Simulation summary

Task: estimate the r²SCAN result for Tb-AV-22 (K₃TbSi₃O₈(OH)₂).
Answer: distance to the next valence band 0.00 eV

Q: What does r2SCAN+rVV10 give for ordered In₀.₅Al₀.₅S [#12]?
A: The distance to the next valence band is 1.50 eV.

Task: estimate the r2SCAN+rVV10 result for C6H17GeN3S3 [P-1].
Answer: distance to the next valence band 0.01 eV

Q: What does r2SCAN+rVV10 give for C₉H₁₀BF₃N₃P [#4]?
A: The distance to the next valence band is 0.00 eV.

Q: What does r²SCAN give for SrTcN₃ [#15]?
A: The distance to the next valence band is 0.04 eV.

Q: What does r2SCAN+rVV10 give for Na2HgGeS4 [I-4]?
A: The distance to the next valence band is 0.28 eV.

Task: estimate the r2SCAN+rVV10 result for CsNb₂PS₁₀ [#7].
Answer: distance to the next valence band 0.00 eV

Task: estimate the r²SCAN result for TlBa₂YO₅ [#36].
Answer: distance to the next valence band 0.00 eV

Task: estimate the r²SCAN result for Mg₃Si₆P₈ [#212].
Answer: distance to the next valence band 0.00 eV

Task: estimate the r²SCAN result for In2SiClF5 [I4mm].
Answer: distance to the next valence band 0.00 eV

Task: estimate the r2SCAN+rVV10 result for C₂₄H₂₀Cl₂N₄ [#2].
Answer: distance to the next valence band 0.04 eV

Q: What does r2SCAN+rVV10 give for TlPb₂InBr₆ [#146]?
A: The distance to the next valence band is 0.43 eV.

Q: What does r²SCAN give for SrAuO2 [C2/m]?
A: The distance to the next valence band is 0.42 eV.

Q: What does r2SCAN+U+rVV10 give for Ga2TiF6 [C2/m]?
A: The distance to the next valence band is 1.06 eV.

Q: What does r²SCAN give for BiAl₂S₄ [#126]?
A: The distance to the next valence band is 0.00 eV.

Q: What does r²SCAN give for KNa2AgO2 [Pnnm]?
A: The distance to the next valence band is 0.00 eV.